a 4-atom Bi cluster on bare β-Mo2N(001), lowest heaped or upright form | DFT-PBEsol (remark: the heaped form may be barely stable, or a saddle) | shortest Bi-Bi distance within the cluster 2.75 Å | shortest distance to a surface Mo atom 2.89 Å | net Bader charge on the cluster -0.47 e | net Hirshfeld spin moment on the cluster 0.0 μB | adhesion energy against the free cluster frozen in this shape (positive if bound) 6.85 eV
Bi_3/C54-TiSi₂(001) (bare), putative ground state, reactive adsorption included | r2SCAN+rVV10 (remark: it reacts with the surface, and a lower structure may well be missing; the thin slab distorts; the surface is metastable, as it has a lower form) | shortest Bi-Bi distance within the cluster 3.22 Å | shortest distance to a surface Si atom 2.66 Å | net Bader charge on the cluster -0.77 e | net Hirshfeld spin moment on the cluster 0.0 μB | adhesion energy against the free cluster frozen in this shape (positive if bound) 7.95 eV
Bi_5 cluster on the clean TiC(100) surface, lowest-energy flat-lying configuration | r2SCAN+rVV10 | shortest Bi-Bi distance within the cluster 3.17 Å | shortest distance to a surface C atom 2.26 Å | net Bader charge on the cluster 0.64 e | net Hirshfeld spin moment on the cluster 0.0 μB | adhesion energy against the free cluster frozen in this shape (positive if bound) 9.64 eV